At the r2SCAN meta-GGA level, a Si_Ga center in beta-Ga2O3 (tetrahedral Ga site, charge +1) shows a distance of the silicon atom from its nominal lattice position of 0.01 Å. At the r2SCAN meta-GGA level, a Si_In center in zinc indium gallium oxide ZnInGaO4 (space group No. 160) (ordered model, charge +1) shows a distance of the silicon atom from its nominal lattice position of 0.01 Å. According to r2SCAN meta-GGA, a Si_Be center in wurtzite BeO (space group No. 186) (neutral) has a distance of the silicon atom from its nominal lattice position of 0.39 Å.